Computed values

DFT-r2SCAN gives Li1 Se2 Zr1 [P3̄m1] a rms displacement at 298 K (Li, c) of 0.133 Å, a rms displacement at 298 K (Li, perpendicular to c) of 0.167 Å, a rms displacement at 298 K (Zr, c) of 0.082 Å, a rms displacement at 298 K (Zr, perpendicular to c) of 0.132 Å, a rms displacement at 298 K (Se, c) of 0.100 Å and a rms displacement at 298 K (Se, perpendicular to c) of 0.092 Å.